Calculated properties

Crystal  System  Theory  Remark  Energy of the substitutional Al above the most stable state of Al there [eV]  Energy of the pair of substitutional Al and a vacancy on Cu sites above the most stable state of Al there [eV]
Al diffusion along the coincidence interface of Cu(111) with C-terminated 3C-SiC(-1-1-1)  near-coincidence 13:9 cell, rotated through 13.9°, SiC layer under -1.4% and -1.4% in-plane strain  RPBE  the same calculation in r2SCAN missed its lab check; an idealized interface  0.00  0.30